Calculated properties

CsKSr2Mg8Al6Si2N16 (P2/m) by r2SCAN => density 3.62 g/cm³, energy above competing phases 45 meV/atom, cohesive energy 4.69 eV/atom
Hf11Nb5N16 (#107), no spin by r2SCAN => density 12.09 g/cm³, cohesive energy 7.29 eV/atom, states at Fermi level 0.208 per eV per atom
PdTi9O20 (I-4) by r²SCAN+U => density 4.12 g/cm³, energy above competing phases 34 meV/atom
Ca3La2Ge5 (#63) by r2SCAN => density 4.92 g/cm³, energy above competing phases 39 meV/atom, cohesive energy 4.16 eV/atom, states at Fermi level 0.38 per eV per atom
Hf3CoIrCuInSb2 (#156) by r2SCAN => density 11.38 g/cm³, energy above competing phases 43 meV/atom, cohesive energy 5.32 eV/atom
Hf3ZrC4 (Cmmm) by r2SCAN => density 11.09 g/cm³, energy above competing phases 3 meV/atom, cohesive energy 7.97 eV/atom, states at Fermi level 0.11 per eV per atom
NiPt5 (Cmmm) by r2SCAN => density 19.46 g/cm³, energy above competing phases -3 meV/atom, cohesive energy 5.58 eV/atom, states at Fermi level 1.03 per eV per atom
Y2Hf2O7 pyrochlore by r2SCAN => density 7.51 g/cm³, energy above competing phases 34 meV/atom, cohesive energy 7.55 eV/atom